First-principles data

compound & symmetry & functional & energy of formation [eV per atom] \\
\hline
LaLu$_{2}$NO$_{2}$ & P$\bar{3}$m1, trigonal & r2SCAN & -2.80 \\
intermetallic ZnCo$_{3}$Al$_{2}$ & P4/mmm, tetragonal & PBEsol & -0.43 \\